Simulation summary

adsorbed CH2CCHCCH2 on the Al/Cu-terminated (001) facet of the η2 phase of CuAl (lattice parameters a > c > b) was studied in rev-vdW-DF2 (remark: this method missed its lab check), where its E_f (vs. CH4(g), H2(g)) equals 5.53 eV. an O vacancy near the interface of a HfO2 and SiO2 bilayer on Si(110), HfO2 outermost (0.3 Å into the amorphous SiO2 from interface 2, the first interface of SiO2 with HfO2, at a site bonded to 1 Hf + 1 Si, Fermi level at the VBM of Si, against O2 molecules) was studied in r²SCAN (remark: one site in one model; not checked against measurements), where its defect formation energy in charge state 0 equals 5.61 eV. SiHCl2 adsorbed on Si-terminated PtSi(011) (axes b < a < c) precovered with 4.4 PF3 per nm² (1.58 nm² cell) was studied in optB88-vdW//rev-vdW-DF2 (remark: the same calculation in rev-vdW-DF2 missed its lab check on clean surfaces; the surface itself rearranges; the layer rearranges into a higher form than its reference, and a lower one may exist; an adsorbed state may be short-lived; the layer has a lower arrangement that the search missed; the search may have missed a lower arrangement of the layer), where its E_f [HCl(g)/SiH4(g)/H2(g) reference] equals -2.37 eV and its adsorption energy difference from the bare surface (positive if weaker) equals 0.35 eV. a P vacancy near the interface of pseudomorphic In0.5Ga0.5P on GaAs(001) (3.5 Å into the In0.5Ga0.5P from interface 1, at a site bonded to 2 Ga + 2 In, Fermi level at the VBM of GaAs, against black P) was studied in HISS (remark: one site in one model; includes a wider rearrangement of the stack; not checked against measurements), where its defect formation energy in charge state -2 equals 6.15 eV. interstitial H in non-crystalline In-Sn oxide of metal ratio In:Sn = 1:1 (mean over sites, EF = E_CBM, vs. ½H2) was studied in HSE06 (relaxed in HSE06) (remark: a learned potential made the glass; not checked against measurements; some of its traps are shallow in r2SCAN, and may ionise in a larger cell), where its formation energy in charge state -1 equals 0.53 eV. Within HSE, oxygen interstitial in melt-quenched amorphous InGaZnO4 (3 K/ps) (at a site where it rests at charge 0 as a peroxide ion, with O bonded to In at 2.19 Å, In at 2.22 Å, Zn at 2.26 Å, and O bonded to Ga at 2.10 Å, Zn at 2.11 Å, Fermi level at the conduction band minimum, against ½O2) (remark: a learned potential made the glass; not checked against measurements, and a related check on crystals missed; one site in one model) is found to have a formation energy in charge state -2 of -1.39 eV. Within HSE06+D3(BJ), substitutional S on the O site near the interface of amorphous SiO2 on monolayer MoS2 (3.2 Å into the amorphous SiO2 from interface 2, at a site bonded to 2 Si, Fermi level at the VBM of monolayer MoS2, against orthorhombic S8 and O2 molecules) (remark: one site in one model; not checked against measurements) is found to have a defect formation energy in charge state 0 of 3.34 eV. Within r²SCAN+rVV10, interstitial H near the interface of amorphous Al2O3 on SnO(001) (0.4 Å into the amorphous Al2O3 from interface 1, bonded to 1 O at charge +1, bonded to 1 Sn at charge -1, Fermi level at the VBM of SnO, against H2 molecules) (remark: one site in one model; its depth differs with its charge; not checked against measurements) is found to have a defect formation energy in charge state -1 of 0.98 eV. Within HSE, molecular N2 at an interstitial site in a-In-Zn-O (In:Zn atomic ratio 1:5) (located by a void, where at net charge 0 it sits as N2 in molecular form, one N free of metal bonds and the other forming a 2.23 Å Zn–N bond, electron chemical potential at the CBM, referred to gaseous N2) (remark: a learned potential made the glass; not checked against measurements; without dispersion; one site in one model; includes a lasting rearrangement of the glass) is found to have a formation energy in charge state 0 of 1.21 eV. SiH2I* on Si-terminated tetragonal WSi2(112) with Br* preadsorbed at 6.4 nm⁻² (in-plane cell area 1.24 nm²) was studied in optB88-vdW//rev-vdW-DF2 (remark: the same calculation in rev-vdW-DF2 missed its lab check on clean surfaces; the surface itself rearranges; the layer rearranges into a higher form than its reference, and a lower one may exist; the layer has a lower arrangement that the search missed), where its E_f [SiH4(g)/HI(g)/H2(g) reference] equals -0.60 eV. Rh(100) with adsorbed CHCHCHCHCHCO was studied in rev-vdW-DF2 (remark: this method missed its lab check), where its E_f [CH4(g)/H2O(g)/H2(g) reference] equals 4.75 eV. Ti(N(CH3)2)3Cp adsorbed on Si-terminated C54-TiSi2(111) precovered with 4.4 I per nm² (in-plane cell area 1.82 nm²) was studied in RPBE//rev-vdW-DF2 (remark: the same calculation in rev-vdW-DF2 missed its lab check on clean surfaces), where its ΔEf (reference: Ti(N(CH3)2)3Cp gas) equals 0.71 eV.